Calculated properties

| Compound | Space group | Theory | Wire-grid extinction ratio at 248 nm [dB] | Wire-grid transmittance at 248 nm [%] |
|---|---|---|---|---|
| MgTi2Te4 | C2/m | Meep, on r2SCAN | 28.0 | 44 |
| nickel orthotitanate | Fd-3m | Meep, on r2SCAN with the gap of HSE06 | 4.4 | 86 |